Computed values

Calculations on Ti$_{6}$NbAl$_{5}$ [Cmmm, #65] (+1.6% biaxial strain in the (010) plane) with r2SCAN+SOC yield a DOS near E$_{F}$ (about ±0.4 eV) of 0.802 states/eV per atom.

With DFT-r2SCAN, we obtain for Fe6B3N2 [R-3m] (at 6 GPa) a DOS near E$_{F}$ (about ±0.4 eV) of 0.585 states/eV per atom, a spin polarization near the Fermi level of -37.90 % and a largest single-site spin moment (m$_{max}$) of 2.784 Bohr magnetons.

With TM, we obtain for YZnSb [P63/mmc] a DOS near E$_{F}$ (about ±0.4 eV) of 0.551 states/eV per atom.

With r2SCAN+rVV10, we obtain for Ti$_{2}$ZrMoSe$_{8}$ [C2/m, #12] (+3% biaxial strain in the (100) plane) a DOS near E$_{F}$ (about ±0.4 eV) of 0.316 states/eV per atom, a spin polarization near the Fermi level of 63.07 %, a largest single-site spin moment (m$_{max}$) of 1.716 Bohr magnetons, a strain energy E$_{s}$ of 14.90 meV atom⁻¹ and a direction-averaged in-plane stress σ$_{ip}$ (positive for tension) of 3.290 GPa.